[CAM-B3LYP] CaAl2As2 [R-3m]: theoretical lowest direct bandgap = 4.123 eV
[r²SCAN] ErPt3 [Pm-3m] (remark: doubtful): electronic DOS in a window of about ±0.2 eV centered on the Fermi energy = 2.458 states/eV per atom
[PET-MAD-S 1.6 (machine-learned potential)] MgCdB4 [Pmma]: energy difference ΔE with respect to the Pmmm ordered configuration = -0.324 meV per atom
[GGA-PBEsol] HfO2 [Pca21], -1.5% uniaxial strain along [001]: directionally averaged hole effective mass (harmonic mean) = 2.015 m_0, strain energy = 2.567 meV per atom, uniaxial stress (+ tensile, − compressive) = -4.904 GPa
[r²SCAN] Ti3Re8Al [P3m1], biaxial ε∥ = +1.5%, (0001) plane: lattice strain Δd/d0 of the (0001) planes = -1.425 %
[MACE-MPA-0 (machine-learned potential)] RhPd4Zn5 [P4/mmm], +2% [001] uniaxial strain: atomic volume = 14 Å3/atom
[GGA-PBEsol] Mn4FeGe [Cmmm] (remark: doubtful): lattice parameter a = 3.671 angstrom, cell parameter along the b axis = 9.836 angstrom, c lattice constant = 3.675 angstrom, ρ = 8.715 g/cc, mean nearest-neighbour (NN) spacing = 2.408 angstrom
[AM05] NiAs-type IrSn [P63/mmc], +0.75% biaxial strain in the (11-20) plane: electronic DOS in a window of about ±0.2 eV centered on the Fermi energy = 0.395 states/eV per atom, Fermi-surface average of vF = 7.732 10⁵ m/s
[r²SCAN0] TiPtPb [F-43m]: theoretical energy band gap = 1.9 eV
[GGA-PBEsol] TiFe4In [F-43m], biaxially strained by +2.4% in the (111) plane, cell otherwise fixed (remark: doubtful): electronic DOS in a window of about ±0.2 eV centered on the Fermi energy = 0.691 states/eV per atom, spin polarization near the Fermi level = 9.32 %, maximum local spin moment = 1.838 μ_B, E_MCA (positive: easy axis, negative: easy plane) = 0.001 meV per atom, volumetric magnetocrystalline anisotropy Kmc (positive for easy axis, negative for easy plane) = 0.013 MJ/m³, orbital magnetic moment of the most magnetic element = 0.047 μ_B
[r²SCAN+rVV10] GaAl5N5Sb [P3m1], biaxial ε∥ = +0.75%, (0001) plane: electronic DOS in a window of about ±0.4 eV centered on the Fermi energy = 0.091 states/eV per atom, strain energy = 1.611 meV per atom, average in-plane normal stress (+ tensile, − compressive) = 2.822 GPa
[SevenNet-0 (machine-learned potential)] TaMoSi2C4 [P3m1]: min. optical phonon freq. at Γ (imag. as negative) = 33.74 cm^-1
[PET-OMat-S (machine-learned potential)] Ba2IrO4 [I4/mmm], biaxial ε∥ = -1%, (001) plane: strain energy = 2.454 meV per atom, average in-plane normal stress (+ tensile, − compressive) = -2.579 GPa
[HSEsol] YInMn2O7 [Imma]: maximum local spin moment = 3.024 μ_B
[r²SCAN+rVV10] 2H-WTe2 [P63/mmc], at 1 GPa: CBM effective mass = 0.42 m_0
[GGA-PBEsol] FePtNi4 [Cmmm]: atomic volume = 11 Å3/atom